Substitutional Ti on the vanadium site (Ti_V) (site 3 of 3) in trigonal HfV₃Al₂C₂ [P3m1, No. 156] (sublattice concentration 1/12) was studied in HSE06 hybrid DFT, where its electronic DOS in a window of about ±0.4 eV centered on the Fermi energy equals 0.373 states/eV per atom. A neutral missing Br atom (V_Br) in orthorhombic NaCaClBr₂ [Cmcm, No. 63] (supercell of 30 atoms) was studied in TASK, where its cell spin magnetic moment equals 1 Bohr magnetons and its max. atomic spin moment m_s equals 0.073 Bohr magnetons. Within GW (G₀W₀@r²SCAN), As substituting for P in Cu3PS4 [I-42m] (1 in 4) is found to have a calculated maximum gap around the Fermi energy of 1.117 eV and a calculated energy gap between occupied and unoccupied states of 1.117 eV. Within sX-LDA, the (100) surface of KSnH [Ama2] (9.3 Å film) is found to have a calculated energy gap of 0.36 eV. An atomically thin sheet of monoclinic SnGeSe₃ [P2₁/c, No. 14] (1-layer slab) was studied in r²SCAN+rVV10, where its electron affinity equals 3.84 eV. triclinic SnGe₃Se₄S₄ [P1, No. 1] was studied in SevenNet-l3i5+D3(BJ) (machine-learned potential), where its B_0 equals 18 GPa. A (110)-oriented surface of orthorhombic LaGaSe₂ [Cmcm, No. 63] (d_slab = 8.2 Å) was studied in HSE06 hybrid DFT (remark: doubtful: it includes the strain energy of another functional's geometry), where its specific surface energy equals 0.49 J m⁻². Within HSE06 hybrid DFT, substitutional Al on the Co site (Al_Co) in orthorhombic HfCoSi [Pnma, No. 62] (sublattice concentration 1/8) is found to have a substitution energy of 0.29 eV.